Crystal & Space group & Case & Theory & Remark & Overall energy of reaction per atom etched [eV] \\
\hline
bulk GaF3 crystal & R-3c & etch reaction GaF3(s) + 2 PEt3(g) → GaF3(PEt3)2(g) & HSE06-D3(BJ)//r2SCAN+rVV10 & only r2SCAN+rVV10 has a lab check's verdict & -0.13 \\
fluorinated m-HfO2(-111) with 18.3 F/nm² & - & reaction Hf* + 4 F* + 2 CH3SH(g) → Hf vacancy + HfF2(SCH3)2(g) + 2 HF(g) at a top Hf atom (originally bonded to 6 F; already out on the surface, 6.3 Å from its lattice site), with surface reconstruction, 1.31 nm² surface cell & HSE06-D3(BJ)//r2SCAN+rVV10 & r2SCAN+rVV10 missed its lab check on which materials etch; the surface has many rebuilt forms, and lower ones may exist; the surface is metastable, as it has a lower form & 4.15 \\